Computed values

Compound	Symmetry	Theory	Result
barium manganese trioxide	P63cm	r2SCAN+U	spontaneous polarization 2.9 μC cm⁻²; barrier height for polarisation switching, upper bound 0.1 meV atom⁻¹; polar double-well depth (upper bound) 0.1 meV atom⁻¹; energy of the nonpolar reference structure relative to the polar phase 0.1 meV atom⁻¹
Ba2MoO5	Pna21	r2SCAN	spontaneous polarization 25.8 μC cm⁻²; barrier height for polarisation switching, upper bound 4.2 meV atom⁻¹; polar double-well depth (upper bound) 4.2 meV atom⁻¹; upper limit of the intrinsic coercive field 2.6 MV/cm; energy of the nonpolar reference structure relative to the polar phase 4.2 meV atom⁻¹